Calculated properties

[WC] monoclinic Ga3BN3Sb in Cm, P = 9 GPa: N(E) within ~0.2 eV of E_F = 0.228 states/eV per atom